First-principles data

With DFT-LDA, we obtain for molybdenum ditelluride (MoTe2) (P-6m2) (+1% equibiaxial strain in (0001)) a calculated band gap E_g of 1.0 eV. Experimentally, unstrained MoTe2 (2H) has a band gap of 1.0 eV (bulk, approximate value).